DFT results

r²SCAN+rVV10 predicts that (1,3-cyclohexadiene)(p-cymene)ruthenium adsorbed on amorphous HfO2 with 6.7 OH per nm² (1.19 nm² cell) (remark: one patch of a glass that a learned potential made) has a dipole moment change per cell upon adsorption (positive end outward = positive) of 0.06 e Å, a zero-point vibrational energy correction to E_ads of 0.02 eV and a ΔS_ads^harm at 250 °C, 1 bar of -205 J/(mol K).
rev-vdW-DF2 gives substitutional Cu at the Al site 2.5 Å below the Al/Sc-terminated Al3Sc(111) surface a Cu height above the topmost atoms of the clean surface of -2.54 angstrom, a Cu offset from the lattice site of 0.04 angstrom, a r(Cu–nearest Al) of 2.80 angstrom, a r(Cu–nearest Sc) of 2.87 angstrom, a net Bader charge of Cu of -0.89 e and a largest atomic displacement in the host lattice of 0.10 angstrom.
HSE06-D3//r²SCAN+rVV10 predicts that Pt(MeCp)Me3 adsorbed on Si0.5Ge0.5(100), with OH on each dimer's Si and H on its Ge, on alternate sides of the row (molecular adsorption, coverage 0.82 nm⁻²) (remark: not checked against measurements; one random arrangement of the alloy) has an energy of adsorption, negative when adsorption is favorable of -0.84 eV.
r²SCAN-D4//ωB97X-D3(BJ) predicts that the gas-phase dissociative ionization e⁻ + Mo(C4H6)(CO)4 → Mo(CO)4 + 1,3-C4H6⁺ + 2 e⁻ (ligand: butadiene) (remark: not checked against measurements) has a 0 K thermochemical limit for the reaction of 10.64 eV.
GGA-PBEsol gives Ta2N as a non-crystalline solid (amorphized by a melt-quench cycle) (remark: a learned potential made the glass) a Fermi-level density of states of 0.45 states/(eV atom) and an energy above the P-3m1 crystal of 0.291 eV/atom.
rev-vdW-DF2//r²SCAN+rVV10 predicts that atomic O adsorbed on bare anatase TiO2(101) (surface coverage 0.86 /nm²) (remark: not checked against measurements) has an energy of adsorption, negative when adsorption is favorable of -2.46 eV and an adsorption energy E_ads, with ½ E(O2) as the adsorbate reference of 0.62 eV.
r²SCAN+rVV10 gives tris(tert-butoxy)(hydroxy)silane adsorbed on clean Mo(110) (cell footprint 1.12 nm²) (remark: crowded by its periodic images; the adsorbed molecule has a nearly broken bond) a dipole moment change per cell upon adsorption (positive end outward = positive) of 1.08 e Å, a work function change upon adsorption of -1.79 eV, a zero-point vibrational energy correction to E_ads of -0.11 eV and a ΔS_ads^harm at 250 °C, 1 bar of -240 J/(mol K).
a collision-limit estimate on ωB97M-V//PBE0-D3(BJ) with Lindemann falloff gives the gas-phase reaction Al(CH3CH(CH2)CH3)2(CH2CHCH2) → Al(CH3CH(CH2)CH3)2 + CH2CHCH2 (remark: not checked against measurements) a log k upper limit (base 10, k in s⁻¹) at 300 °C and 100 Pa N2 of -7.7.
r2SCAN meta-GGA predicts that As-substituted 3C-SiC (F-43m) at a doping level of 1.5×10²¹ atoms/cm³ (3.12% of Si lattice positions) (periodic charge-neutral doping, pristine r2SCAN lattice constants, SOC not included) (remark: the same calculation in HSE06 missed its lab check) has a computed doped-minus-undoped band gap difference using the host-like band edges of -0.005 eV.
r²SCAN+rVV10//rev-vdW-DF2 gives the reaction NiCl2* + Si* → NiCl* + SiCl* on Ni/Si-terminated NiSi(111) (remark: the same calculation in rev-vdW-DF2 missed its lab check) a barrier height from the separately adsorbed reactants of 0.68 eV.
HSE06 on r²SCAN geometries predicts that an In atom (bonded to 6 O at 2.08 to 2.46 Å) in glassy In2O3 (pristine, quenched model 2) (remark: such values missed their lab check, which had only other elements; a learned potential made the glass) has a nuclear quadrupole interaction constant C_Q(¹¹⁵In) of 183 MHz.
HSE06 ΔSCF on r²SCAN geometries predicts that a Ga atom (with a share of the trapped electrons; neighbours O at 1.89, 1.97 and 1.99 Å; nearest metal Zn at 2.37 Å; 2.51 Å from the defect) at interstitial H (charge -1; as a hydroxyl; nearest metals Ga at 2.4 Å, Ga at 2.4 Å, Ga at 2.4 Å, Ga at 2.5 Å and Ga at 2.8 Å) in amorphous indium gallium zinc oxide with an atomic ratio of In:Ga:Zn = 1:4:1 (remark: not checked against measurements; a learned potential made the glass; it may ionize in a larger cell; metals trap two of the electrons, and in HSE06 such forms are almost never as stable as charge +1; without the cell's charged background, about 0.2 eV higher per unit of positive charge) has a Ga 2p XPS binding energy shift vs. the mean over Ga atoms in the defect-free film of -0.90 eV.
PBE0-D3(BJ)//ωB97X-D3(BJ) gives the gas-phase dissociative ionization e⁻ + GeH3(SiMe3) → GeH3⁺ + SiMe3 + 2 e⁻ (remark: not checked against measurements) a 0 K thermochemical limit for the reaction of 11.18 eV.
LAK on r²SCAN geometries gives an O atom (neighbours Ga at 1.83 Å (which has 4 O), In at 1.98 Å (5 O), In at 2.13 Å (6 O); 1.99 Å from the defect) at an O vacancy (charge +1; the missing O was bonded to 1 In, 1 Ga and 2 Zn; nearest metals Zn at 1.9 Å, Zn at 1.9 Å, Ga at 2.0 Å, In at 2.4 Å and In at 3.3 Å) in amorphous indium gallium zinc oxide with an atomic ratio of In:Ga:Zn = 2:3:1 (remark: not checked against measurements; a learned potential made the glass; the structure isn't a minimum in HSE06; this form is never the stable one in HSE06) an oxygen-17 isotropic hyperfine coupling (HFC) of -30.3 MHz, a principal ¹⁷O hyperfine coupling constant of smallest magnitude of -20.5 MHz, an oxygen-17 principal hyperfine parameter A of intermediate magnitude of -20.9 MHz and a principal ¹⁷O HFCC (largest in magnitude) of -49.5 MHz.
r²SCAN+rVV10 gives the (10-10)-oriented 180° domain wall in MgTe with the wurtzite structure (IDB* boundary on {10-10}, +3% equibiaxial strain ⊥ c) a ⟨d(Mg)⟩ in the domain interior of 2.824 angstrom, a mean Mg bond length at the domain wall of 2.824 angstrom and a mean bond length of Mg at the moving wall's transition state of 2.813 angstrom.
PBE0-D3(BJ)/SMD//B3LYP-D4 predicts that the reaction in water with reactants CH3COOH and SiF(OH)2(OSiH3) and products SiF(OH)2(OC(O)(CH3)) and SiH3(OH) (1 M undissociated species in pure water, implicit solvent only) (remark: checked against only a few measurements) has a Gibbs free energy of reaction at 25 °C of 33.0 kJ/mol.
transition-state theory on HSE06-D3(BJ)//r²SCAN+rVV10 with a CCSD(T) cluster correction gives the etch step H2O2(g) → H2O (near the surface, with no covalent bond to it) + O (on its neighbour Si and the site's own Si), with the surface's Si-Si (the named bond) parted (the first reaction of H2O2 near the Si-Si back bond of (*Si)SiF3; once the site has reacted with 2 HF) on (2×1)-reconstructed Si(100) carrying one H on every dimer atom (simulation cell with a 1.18 nm² cross-section parallel to the surface) (remark: r2SCAN+rVV10 missed its lab check on barriers; another bond may react more easily) a log10 of the rate of passing over the activation barrier in s⁻¹ per available site, gas reactant at 1 Torr, 25 °C of -9.1, a log10 of the rate of passing over the activation barrier in s⁻¹ per available site, gas reactant at 1 Torr, 250 °C of -4.5, a log10 of the rate of passing over the activation barrier in s⁻¹ per available site, gas reactant at 1 Torr, 600 °C of -1.9, a log10 of the unimolecular rate constant in s⁻¹ at 25 °C, adsorbed state to transition state of -3.1, a log10 of the unimolecular rate constant in s⁻¹ at 250 °C, adsorbed state to transition state of 3.2 and a log10 of the unimolecular rate constant in s⁻¹ at 600 °C, adsorbed state to transition state of 6.6.
transition-state theory on r²SCAN+rVV10 gives the reaction O-[C4H12NSi]* + WCl5 → O-WCl4* + [C4H12NSi]Cl at a full inhibitor layer of bis(dimethylamino)dimethylsilane (bound by SiMe2(NMe2)2 + H* → SiC4H12N* + C2H7N; 1.8 per nm²), less one molecule per cell, on a-Al2O3 (7.2 OH/nm²) (A = 1.11 nm², P = 10 Pa) (remark: not checked against measurements; an unconfirmed saddle; one patch of a glass that a learned potential made; other bonds change too; the slab has a lower form; with estimated vibrations) a log10 of the site-normalized net reaction rate in s⁻¹ at 250 °C, with competing channels neglected of 3.1, a log10 of the site-normalized net reaction rate in s⁻¹ at 400 °C, with competing channels neglected of 3.9 and a log10 of the site-normalized net reaction rate in s⁻¹ at 550 °C, with competing channels neglected of 3.4.
rev-vdW-DF2 predicts that O_N defect in a freestanding h-BN monolayer (remark: such values missed their lab check) has a trap level Et − Ev (+1/0) of 3.11 eV and a vacuum-referenced (+1/0) charge transition level of -2.86 eV.
rev-vdW-DF2//r²SCAN+rVV10 predicts that bis(ethylcyclopentadienyl)ruthenium adsorbed on a full inhibitor layer of pivalic acid (bound by tBuCOOH + OH* → C5H9O2* + H2O; 2.8 per nm²) on a-SiO2 (4.1 OH/nm²) (cell footprint 1.45 nm²) (remark: not checked against measurements; one patch of a glass that a learned potential made; the slab has a lower form) has a non-dissociative adsorption energy (negative if bound) of -0.57 eV.
ωB97M-V/SMD//B3LYP-D4 gives the aqueous cleavage of the Si-C bond of Si(OH)3-CH2OH (a cluster model of a low-k film, as made or after a plasma) by HF2⁻ (3 further explicit waters, etchant at 1 mol/L, associative path) (remark: this method missed its lab check; B3LYP-D4 and ωB97M-V disagree, so the saddle may be misplaced) a Gibbs free energy barrier at 25 °C (largest rise from the reactants or any preceding minimum) of 134.0 kJ/mol, a base-10 logarithm of the per-bond Eyring rate in s⁻¹ at 25 °C and an etchant concentration of 1 mol L⁻¹ of -10.7 and an Eyring log(k2/M⁻¹ s⁻¹) per bond at 25 °C and infinite dilution of -10.7.
transition-state theory on HSE06-D3(BJ)//r²SCAN+rVV10 gives the reaction O-H* + MoO2Cl2 → O-MoOCl2(OH)* at a full inhibitor layer of trimethoxy(propyl)silane (bound by Si(nPr)(OMe)3 + H* → SiC5H13O2* + CH4O; 1.6 per nm²) on amorphous Ta2O5 with 4.7 OH per nm² (1.27 nm² cell, gas at 10 Pa) (remark: not checked against measurements; one patch of a glass that a learned potential made; the slab has a lower form; with estimated vibrations) a log10 of the forward rate constant from the adsorbed state (s⁻¹) at 400 °C of 2.1.
r²SCAN+rVV10 predicts that La-substituted wurtzite ZnO (cation-site fraction 8.33%) with compensating cation vacancies (cation-site fraction 4.17%) (fully relaxed, single Zn42La4O48 SQS) (remark: not checked against measurements) has a longitudinal sound velocity v33^D of 6.04 km/s.
HSE06 hybrid DFT gives Ga_Al point defect close to the interface of amorphous Al2O3 on amorphous InGaZn4O7 (layer: amorphous Al2O3, distance from interface 1: 0.9 Å, bonded atoms: 4 O) (remark: one site in one model) a total spin magnetic moment (q = 0) of 0.00 μB, a distance from the Ga atom to its nearest bonded neighbor, O, in the 0 charge state of 1.821 angstrom and a partial charge of the gallium atom from intrinsic atomic orbitals, charge state 0 of 1.12 e.
HSE06 + one-dimensional multiphonon theory gives the Mg–vacancy complex (Mg_Si–V_N) in beta-Si3N4 (3-coordinate N site, mean N–Si bond length 1.73 Å, spin-only moments 1 μB (charge 0) and 0 μB (charge -1)) (remark: one charge is never the lowest (negative U); the carrier changes its orbital on the way; from an extrapolated curve; near or past the s-wave limit, so it only shows fast capture; such values missed their lab check badly, and real capture can be far faster) a direct nonradiative multiphonon hole capture cross section at room temperature, initial charge state -1 of 4.2e-14 cm², a direct nonradiative multiphonon hole capture cross section at T = 150 K, initial charge state -1 of 7.7e-14 cm², a direct nonradiative multiphonon hole capture cross section at T = 450 K, initial charge state -1 of 2.9e-14 cm², a hole trapping coefficient at room temperature via direct multiphonon emission, trap charge state -1 prior to capture of 4.8e-07 cm³/s and a local Arrhenius activation energy of the cross-section for capturing a hole at charge -1, near 300 K of -0.02 eV.
r²SCAN+rVV10//rev-vdW-DF2 gives splitting of CH2CH* into CH2* + CH* on the mixed aluminum/rhodium-terminated RhAl(110) surface (remark: not checked against measurements) a reaction energy relative to isolated adsorbed species, without coadsorbate interactions of 1.01 eV.
r2SCAN meta-GGA gives an interstitial Zn atom in porous organosilicate glass (SiCOH) with two methyls per three Si atoms (q = 0, cell-to-cell mean) (remark: not checked against measurements; the glass is a bond-switching model) a migration barrier over 10 Å from the lowest-energy site of 0.08 eV.
PBE0-D3(BJ)//ωB97X-D3(BJ) predicts that the gas-phase electron-impact dissociative ionization CFBrI2 + e⁻ → F⁺ + CBrI2 + 2e⁻ has a 0 K thermochemical limit for the reaction of 21.58 eV.
rev-vdW-DF2 gives cyclic surface species [CH(SiI3)CHCHCHCH] on the Si termination of Mo3Si(110) a shortest interfacial I–Mo bond, adsorbate I to surface Mo of 2.85 angstrom, a shortest adsorbate-surface Si-Si bond length of 2.46 angstrom, a largest I-Si bond length inside the adsorbate of 2.82 angstrom, an intramolecular Si–C bond length of the adsorbed species of 1.99 angstrom and a largest C-C bond length inside the adsorbate of 1.49 angstrom.
HSE06 hybrid DFT predicts that a Si atom (bonded to 1 O at 1.60 Å, 2 C at 1.83 to 1.85 Å and 1 Si at 2.29 Å; bonded to the added Si; 0.6 Å into the 4H-SiC from the interface at the Si face (0001) of 4H-SiC) at Si on C's site (charge +1; spin moment 1 μB; 1.2 Å into the 4H-SiC from the interface at the Si face (0001) of 4H-SiC) in a stack of 4H-SiC with SiO2 films on its polar faces (remark: one small model of the interface) has a q_Si (IAO, ground state) of 1.18 e.
HSE06 + Boltzmann transport with a constant mean free path gives MnP-type PdGe (Pnma) (r2SCAN structure, axes b < a < c) (remark: the same calculation in r2SCAN missed its lab check; a component's sign depends on the scattering that is assumed) an ordinary Hall coefficient for B ∥ a and ωcτ ≪ 1 at 295 K (RH < 0 for electrons) of -0.552 ×10⁻¹⁰ m³/C, an ordinary Hall coefficient for B ∥ b and ωcτ ≪ 1 at 295 K (RH < 0 for electrons) of -3.14 ×10⁻¹⁰ m³/C, an ordinary weak-field Hall coefficient at 295 K with the field along the c axis (negative for electron-like carriers) of -0.117 ×10⁻¹⁰ m³/C and a direction-averaged initial slope dρ_H/dB of the ordinary Hall resistivity at 295 K (negative if electron-like) of -1.27 ×10⁻¹⁰ m³/C.
ωB97M-V/SMD//B3LYP-D4 gives the aqueous cleavage of the Si-As bond of Si(OH)3-AsH2 (a cluster model of arsenic-doped silicon) by F⁻ (associative pathway, 3 additional explicit waters, etchant concentration 1 mol/L) (remark: this method missed its lab check; the change with temperature is unreliable) a Gibbs free energy barrier at 80 °C (largest rise from the reactants or any preceding minimum) of 50.7 kJ/mol and a base-10 logarithm of the per-bond Eyring rate in s⁻¹ at 80 °C and an etchant concentration of 1 mol L⁻¹ of 5.4.